First-principles data

## Al8O5(BO4)(BO3)3 (1 0 -1) [C2/m], top layer 4 O, then Al, a half-occupied layer of Al2O2B4 and O
r²SCAN results
occupied surface-state energy referenced to the valence band top: 1.49 eV
mean of the two principal surface stresses (tension positive): 0.8 N/m